Simulation summary

Compound & Space group & Case & Functional & Remark & e²qQ/h for ¹⁷O [MHz] \\
\hline
HfO2 (hafnium oxide) & Pca21 & silicon replacing hafnium adjacent to an oxygen-site vacancy, charge -1, spin 1/2, on the O site with 3 Hf at a mean 2.10 Å, about C1 symmetry, nucleus: O with 3 Hf at 2.02 to 2.09 Å, 3.05 Å from the atom with the most spin & PBEsol on HSE06 geometries & the electron may be partly the host's own; the sign means little, as η is near 1 & -0.95 \\
α-Al2O3 & R-3c & chlorine replacing oxygen adjacent to gallium replacing aluminum, charge 0, spin 1/2, about C1 symmetry, nucleus: O with 3 Al at 1.81 to 1.90 Å and 1 Ga at 2.03 Å, 2.03 Å from the atom with the most spin & DD-PBE0 on HSE06 geometries & this charge is never the stable one; the sign means little, as η is near 1 & -1.50 \\